Computed values

Formula & Symmetry & Method & Free-carrier plasma frequency [eV] & √⟨v_F²⟩ [×10⁵ m/s] & ρ$_0$ × λ [×10⁻¹⁶ Ω m²] & Minimum plasma frequency [eV] & max. plasma freq. [eV] & Resistivity–mean free path product along the best axis [×10⁻¹⁶ Ω m²] \\
\hline
Mg$_3$Pt$_4$In & No. 139 & r²SCAN & 6.67 & 11.9 & 13.6 & 5.87 & 8.04 & 9.38 \\
Rh$_4$Sn$_3$Bi & No. 6 & r²SCAN & 4.56 & 5.99 & 15.0 & 2.78 & 5.66 & 10.1 \\